Simulation summary

crystal  case  theory  remark  migration barrier at -2% biaxial strain in the (001) plane in the most favourable orientation [eV]
zinc-blende aluminum arsenide  H interstitial migration, path: the lowest for long-range travel, charge +1  r²SCAN  it may have changed its form; not checked against measurements  0.390